formula, space group, case, functional, result
Br2Cl4Rb2Ti, No. 139, "(101) surface, 11.7-Å-thick slab", r²SCAN+D3(BJ), specific surface energy 0.17 J m⁻²
braggite (PdPt3S4), -, "Cl_S defect, on 1 of 16 sublattice sites", TASK, calculated maximum bandgap in the neighbourhood of the Fermi energy 0.492 eV; calculated gap between the highest occupied and lowest unoccupied levels 0.000 eV
Cd2Zn5S6Se, R3m, "neutral Se-on-Zn antisite (site 1 of 5), 42-atom cell, from the pure elements", PET-OMat-S+D3(BJ) (machine-learned potential), energy of formation 3.34 eV
Pd3Au2Al, Cmmm, "(010) surface, 6.2 Å film", r²SCAN+SOC, average DOS within approximately ±0.2 eV of the Fermi level 0.306 states/eV per atom